DFT results

formula; space group; case; functional; result
rhombohedral Zn₅S₃SeTe; R3m, #160; biaxial ε∥ = -2.4%, (0001) plane; PBE; "strain-induced change in total energy 10.91 meV per atom; average in-plane normal stress (+ tensile, − compressive) -3.191 GPa"
PbSn2SSe2; P-3m1; -2.4% biaxial strain in the (11-20) plane; PET-OMat-S (machine-learned potential); "strain-induced change in total energy 8.577 meV per atom; average in-plane normal stress (+ tensile, − compressive) -2.144 GPa"
orthorhombic titanium tantalum niobium oxide (TiTa₂NbO₈); Immm, #71; +1% axial strain in the [100] direction; PET-OMat-S (machine-learned potential); "strain-induced change in total energy 0.621 meV per atom; tension-positive uniaxial stress 1.656 GPa"
Ga2SeS; -; sheet, +1% biaxial strain in its plane; PET-OMat-S (machine-learned potential); "strain-induced change in total energy 1.674 meV per atom; mean in-plane stress (σxx + σyy)/2 (negative in compression) 0.873 N/m"
stannite Cu₂CdGeSe₄; -; biaxial ε∥ = -1.5%, (110) plane; PET-OMAD-S (machine-learned potential); "strain-induced change in total energy 3.306 meV per atom; average in-plane normal stress (+ tensile, − compressive) -1.563 GPa"
monoclinic intermetallic Hf₄CoCu; C2/m, #12; +0.75% axial strain in the [010] direction; MACE-MPA-0 (machine-learned potential); "strain-induced change in total energy 0.481 meV per atom; tension-positive uniaxial stress 1.123 GPa"
rhombohedral Sn₂GeSi; R3m, #160; biaxial ε∥ = +2.4%, (0001) plane; PBEsol; "strain-induced change in total energy 12.14 meV per atom; average in-plane normal stress (+ tensile, − compressive) 2.726 GPa"
zinc-blende CdSe; F-43m; +2% biaxial strain in the (001) plane; MACE-MPA-0 (machine-learned potential); "strain-induced change in total energy 2.396 meV per atom; average in-plane normal stress (+ tensile, − compressive) 0.635 GPa"